DFT results

Calculations on MgTiPd2Cu2Al2 (space group P-4m2, no. 115) with r2SCAN yield a resistivity times mean free path along worst axis of 16.0 ×10⁻¹⁶ Ω m².
Calculations on BaMg2CoH8 (space group P-3m1, no. 164) with r2SCAN yield a permittivity at 633 nm (ε1) of 0.70 and a permittivity at 633 nm (ε2) of 1.1.
With r2SCAN, we obtain for La6YAl2 (space group C2/m, no. 12) a shear modulus of 17.4 GPa, a Young's modulus of 44.4 GPa, a Poisson ratio of 0.27, a density of 5.46 g/cm³, a hydrostatic bulk modulus of 32.0 GPa and a universal anisotropy index of 1.3.
Calculations on Rb2CuMnBr6 (space group I4/mmm, no. 139) with r2SCAN+U+rVV10 yield a volume of 29 Å³/atom.